PBEsol+SOC gives CuZrGe (I4/mmm, #139) a N(E) within ~0.2 eV of EF of 0.312 states/eV per atom.
TM predicts that ZrNbTi2N4 (Pmm2, #25) (fixed ZrNbW2N4 cell) has a N(E) within ~0.2 eV of EF of 0.520 states/eV per atom.